First-principles data

Task: estimate the HSE06 result for the (110) surface of Nb4VC5 (C2/m) (8.8 Å film).
Answer: calculated band gap 0.00 eV

Task: estimate the PBEsol result for a (110) slab of strontium tin telluride SrSn2Te3 (Pmc21) (thickness t = 12.1 Å).
Answer: calculated band gap 0.78 eV